PBEsol with spin–orbit coupling + Landauer transport predicts that the hcp–bcc heterophase boundary joining Os(0001) to Mo(110) (bottom-to-top order, 15:14 surface-cell match, maximum strain 0.7%, 11° twist between close-packed rows of successive crystals) (remark: the same calculation in r2SCAN missed its lab check; an idealized interface) has a specific resistance of 0.940 fΩ m², a ⟨R⟩ for electrons impinging from the bottom Os lead of 57.8 %, a mean electron reflection probability for incidence from the upper Mo of 51.2 % and an areal Landauer conductance of 0.5797 ×10¹⁵ S/m².
PBEsol + Landauer transport gives the fcc Cu(111) / 6 atomic planes of Ta-terminated anti-CdI2-type Ta2N(0001) / fcc Cu(111) junction (listed from the bottom up, matched at 13:9:13 surface cells, strained by up to 0.8%, each crystal's close-packed rows turned from the last one's by 14° then 14°, the two leads aligned) (remark: the same calculation in r2SCAN missed its lab check on sharp joins of pure metals; an idealized interface) a specific resistance of 1.70 fΩ m², a 1 − T̄ (T̄ = mean electron transmission probability) of 65.4 % and an areal Landauer conductance of 0.3850 ×10¹⁵ S/m².
PBEsol + Landauer transport predicts that the Σ5 (430)/(100)[001] asymmetric tilt grain boundary in fcc Rh (remark: the same calculation in r2SCAN missed its lab check) has a specific resistance of 0.512 fΩ m², a ⟨R⟩ for electrons impinging from the (430) grain of 54.1 %, a ⟨R⟩ for electrons impinging from the (100) grain of 54.9 % and an areal Landauer conductance of 1.065 ×10¹⁵ S/m².
r2SCAN + Landauer transport gives the Σ17 (410)[001] symmetric tilt grain boundary in rock-salt ZrN (remark: this method missed its lab check on pure metals' clean boundaries; its magnetic state is unsure; may not be converged) a specific resistance of 1.24 fΩ m², a 1 − T̄ (T̄ = mean electron transmission probability) of 57.1 % and an areal Landauer conductance of 0.4618 ×10¹⁵ S/m².